First-principles data

clean NiSi(010) surface (indexed in Pnma with b as the shortest axis), Br atom (bonded to Si of the surface) of reacted SiBr4 (split into Br3Si (on Ni and Si) and Br (on Si)), surface coverage 0.89 nm⁻² / r²SCAN on r²SCAN+rVV10 geometries (remark: the thin slab distorts; the surface is metastable, as it has a lower form; other products may be lower) / Bader charge of Br (ground state) -0.67 e / Bader charge of Br (with the core hole, counting its charge) -0.04 e / adsorbate's gain of Bader electrons with the core hole (which overstates the charge transfer) 0.47
SiCl2I2 adsorbed on Co/Si-terminated CoSi(100) / detailed balance with unit sticking on r²SCAN+rVV10//rev-vdW-DF2 (remark: the same calculation in rev-vdW-DF2 missed its lab check on binding energies; an adsorbed state has a lower form, perhaps behind a barrier; the slab's lower magnetic state isn't used) / log10 of the desorption rate constant in s⁻¹ (200 °C) 1.1 / log10 of the desorption rate constant in s⁻¹ (300 °C) 3.8 / log10 of the desorption rate constant in s⁻¹ (400 °C) 5.7
wz-GaN:Sr,Zr with 25% Sr and 25% Zr as percentages of all cation sites, 0 GPa, Ga24Sr12Zr12N48 quasirandom supercell, single configuration / DFT-LDA (remark: not checked against measurements) / static permittivity perpendicular to c (at fixed strain) 15.43 / static permittivity along c (at fixed strain) 18.68
gas-phase reaction Hf(CH3O)3Cp + cyclo[NHSiH2NHSiH2] → Hf(NHSiH2NHSiH2(cyclo[CHCHCHCHCH]))(CH3O)3, second reactant: a molecular model of a silazane ring of two Si; surface modeled: silicon nitride / transition-state theory with Eckart tunneling on PBE0-D3(BJ)//ωB97X-D3(BJ) (remark: not checked against measurements; another of the model's groups binds in the highest saddle, which may lie too low; a structure keeps a stray imaginary mode) / log10 of the rate constant in cm³ molecule⁻¹ s⁻¹ (100 °C, high-pressure limit) -23.6 / log10 of the rate constant in cm³ molecule⁻¹ s⁻¹ (200 °C, high-pressure limit) -22.1 / log10 of the rate constant in cm³ molecule⁻¹ s⁻¹ (300 °C, high-pressure limit) -21.0 / log10 of the rate constant in cm³ molecule⁻¹ s⁻¹ (400 °C, high-pressure limit) -20.3
clean monoclinic HfO2(-111) surface, F atom (in F5Mo; bonded to Mo, and to 2 Hf of the surface) of the adsorbed product of the step MoF6 → MoF5* + F*, surface coverage 0.76 nm⁻² / r²SCAN ΔSCF on r²SCAN+rVV10 geometries (remark: its lab check passed, but had no case like this; the product may have lower forms) / core-level F 1s binding energy (from the vacuum level of the adsorbate-free surface, calibrated to one measured line) 690.20 eV
ferroelectric HfO2 (space group Pca2_1) doped with lanthanum at 12.5% of the cation sites in clusters of neighboring atoms and compensated by vacancies at 3.12% of the oxygen sites, unstressed Hf28La4O62 supercell, single-domain, long axis labelled 1, positive 3 along the polarization relative to the fluorite parent phase / GGA-PBEsol (remark: not checked against measurements; the polar phase is strongly distorted) / piezoelectric constant e31 -0.30 C/m² / piezoelectric constant e32 -1.10 C/m² / piezoelectric constant e15 0.41 C/m² / piezoelectric constant e24 1.47 C/m²
amorphous In-Ga-Zn oxide (In:Ga:Zn = 5:1:6), O atom (neighbours Ga at 1.91 Å (which has 5 O), Zn at 1.94 Å (4 O), In at 2.08 Å (5 O)), defect-free, quenched sample 2, 1 eV broadening, energy scale calibrated to ZnO's measured peak / r²SCAN with a full core hole (remark: such values missed their lab check; a learned potential made the glass) / onset of the O K-edge absorption (where the cross-section reaches 0.25 Mb) 531.15 eV / centroid of the O K-edge absorption (over 528 to 548 eV) 538.54 eV / peak energy of the O K-edge absorption (1st of 3 peaks) 534.4 eV / peak energy of the O K-edge absorption (2nd of 3 peaks) 538.9 eV / peak energy of the O K-edge absorption (3rd of 3 peaks) 546.4 eV
ZrO2 in the tetragonal P42/nmc structure with Y replacing 3.12% of the cations and F replacing 1.56% of the anions, 0 GPa, Zr31YO63F quasirandom supercell, single configuration / GGA-PBEsol (remark: not checked against measurements) / mean optical permittivity 5.51
H atom transfer from adsorbed CH3C(CH3)N to the Si-terminated CoSi2(111) surface, leaving CH3C(CH2)N* / harmonic transition-state theory on optB88-vdW//rev-vdW-DF2 (remark: the same calculation in rev-vdW-DF2 missed its lab check on barriers) / log10 of the forward rate constant in s⁻¹ (200 °C) -2.7 / log10 of the forward rate constant in s⁻¹ (300 °C) -0.2 / log10 of the forward rate constant in s⁻¹ (400 °C) 1.7 / log10 of the backward rate constant in s⁻¹ (300 °C, per site at unit coverages) 0.8
antipolar Pbca-Hf0.5Zr0.5O2 with 6.25% of the host cations replaced by scandium and 1.56% of the oxygen sites left vacant to compensate, Hf15Zr15Sc2O63 SQS supercell, one configuration, matched to the polar phase's (001) plane at +2% biaxial strain, own lowest-energy orientation / r²SCAN+rVV10 / mean Bader charge of Sc 2.12 e / mean Bader charge of Hf 2.73 e / mean Bader charge of Zr 2.69 e / mean Bader charge of O -1.36 e
the reaction SiN(C(CH3)(NCH(CH3)2))(CH(CH3)2)* → iPr-amd* + Si* on Cu(111), iPr-amd: N,N'-diisopropylacetamidinate / rev-vdW-DF2 (remark: this method missed its lab check) / activation barrier from the adsorbed reactant 0.85 eV
the gas-phase dissociative electron attachment e⁻ + Hf(OMe)4(PH3) → Hf(OMe)4⁻ + PH3 / ωB97M-V//ωB97X-D3(BJ) (remark: not checked against measurements) / thermochemical threshold energy at 0 K 0.86 eV